First-principles data

r2SCAN+rVV10 predicts that the reaction SiH2Cl2(g) → SiH2Cl* + Cl* (dissociative adsorption) at the two atoms of one dimer (bare Ge and bare Ge) on otherwise H-covered Si(001)-2×1 (2.36 nm² cell) has a Si-Ge distance at the transition state (a bond that the reaction forms) of 2.65 Å, a Cl-Ge distance at the transition state (a bond that the reaction forms) of 2.40 Å, a Si-Cl distance at the transition state (a bond that the reaction breaks) of 2.32 Å and a lower bound on the transition state's imaginary frequency of 85 cm-1.